DFT results

Compound	Symmetry	Case	Theory	Remark	E$_{form}$ [eV]
hexagonal AlIn$_2$N$_3$	P6$_3$mc	neutral Al vacancy, 48-atom cell, from the pure elements	PBEsol	-	8.20
trigonal HfS$_2$Se$_2$Ta	P3m1	neutral Se vacancy (next to 3 Hf), 24-atom cell, from the pure elements	HSE06+D3(BJ)	doubtful: it includes the strain energy of another functional's geometry	4.10
trigonal titanium(III) sulfide	P$\bar{3}$1c	neutral interstitial Ti, 40-atom cell, Ti-rich	LDA	doubtful: it includes the strain energy of another functional's geometry	-1.94
monoclinic ordered Cs$_{0.5}$Rb$_{0.5}$TlI$_2$	P2/m	neutral Rb vacancy, 32-atom cell, from the pure elements	MACE-MPA-0 (machine-learned potential)	-	2.55
monoclinic ordered Cd$_{0.5}$Hg$_{0.5}$S$_{0.5}$Se$_{0.5}$	Cm	neutral S vacancy (site 2 of 4), 32-atom cell, from the pure elements	PET-OMAD-S (machine-learned potential)	-	1.58
hexagonal BaBiCu	P6$_3$/mmc	neutral Ba vacancy, 24-atom cell, from the pure elements	PET-MAD-S 1.6 (machine-learned potential)	-	3.66
tetragonal Pt$_4$Si	P4/nmm	neutral Pt vacancy (12-fold site), 40-atom cell, Si-rich	r2SCAN+rVV10	-	0.75
trigonal HfN$_6$NbTi$_4$	P3m1	neutral N vacancy (site 5 of 6), 48-atom cell, from the pure elements	r2SCAN+SOC	doubtful: it includes the strain energy of another functional's geometry	2.21
tetragonal Ca$_5$SbSn$_2$	I4/mcm	neutral O interstitial defect, 32-atom cell, from the pure elements	PBEsol	-	-5.62
trigonal HfMoN	P3m1	neutral Mo vacancy, 27-atom cell, from the pure elements	LDA	doubtful: it includes the strain energy of another functional's geometry	2.52
monoclinic CHf$_4$N$_5$Zr$_2$	C2/m	neutral Hf vacancy, 36-atom cell, from the pure elements	PBEsol	doubtful	3.41
orthorhombic CaHgP$_2$Sr	Cmc2$_1$	neutral P on the Hg site, 30-atom cell, from the pure elements	MACE-MPA-0 (machine-learned potential)	-	0.84